Computed values

HfPt₂Se₄TeS (P1) by SCAN+rVV10 → calculated E_gap 0.56 eV
Mg₄Pd₂GaAl (P-6m2) by r2SCAN → calculated E_gap 0.00 eV
Ta₄Ru (I4/m), (110) slab, 10.2 Å thick film by MGGAC → calculated E_gap 0.00 eV
SrMgGe (Pnma), (001) slab, 8.5 Å thick film by HISS → calculated E_gap 0.43 eV
MgSc2Fe (P4/mmm), (110) surface, 11.0 Å film by HSEsol → calculated E_gap 0.00 eV
Ca₃RhCu (Pmmn), (001) slab, 19.4 Å thick film by HSE06 → calculated E_gap 0.00 eV
RuIr₈, (110) film, ~12 Å slab cut parallel to {100} of the cubic parent structure, with Au occupying the outermost Ir sites by HSE06 → calculated E_gap 0.00 eV
Y₃Sc₃RhSi₂ (P-62m) by optPBE-vdW → calculated E_gap 0.00 eV
vanadium monoxide (P4/nmm) by HISS → calculated E_gap 0.00 eV
W₂TiSiC₄ (P3m1), (11-20) slab, 8.0 Å thick film by HSE06 → calculated E_gap 0.33 eV
antimony selenobromide (P3m1) by r2SCAN+D3(BJ) → calculated E_gap 1.10 eV [measured: SbSeBr (SbSI type, Pnma): band gap = 1.84 eV]
Sc3Te2Se2 (C2/m) by PBEsol → calculated E_gap 0.00 eV
In₃Se₄ (C2/m), (010) slab, 9.9 Å thick film by r2SCAN (remark: doubtful: a missing or small moment may come from starting with too little spin, or none) → calculated E_gap 0.00 eV [measured: In3Se4 (phase not stated): optical gap = 0.55 eV (approximate, self-doped n-type)]
FePd₂Zn (P4/mmm), (110) slab, 7.8 Å thick film by PBEsol → calculated E_gap 0.00 eV
Ni₂BiS (Pmma) by r2SCAN+rVV10 → calculated E_gap 0.00 eV
Mg₆La₂Ge₃, (10-10) film, slab thickness of about 7 Å, indexed in the ordered cell, Ge atoms nearest the surface replaced with Sn by r2SCAN → calculated E_gap 0.00 eV